Within HSEsol, a nanosheet of vanadium diselenide (remark: doubtful) is found to have a largest atomic spin magnetic moment of 1.378 μB.
Sr2VSnS6 (space group P-3m1) (at 6 GPa) was studied in LAK, where its largest atomic spin magnetic moment equals 1.062 μB.
Within GGA-PBEsol, gadolinium cuprate (space group I4/mmm) (uniaxial [110] strain of -1.5%, laterally clamped) is found to have a largest atomic spin magnetic moment of 6.771 μB, a strain energy of 3.515 meV per atom and a uniaxial normal stress (compression negative) of -5.547 GPa.
Within HSE06@PBE, Na4RuIrO6 (space group C2) (+0.5% uniaxial strain along [100]) is found to have a largest atomic spin magnetic moment of 1.523 μB.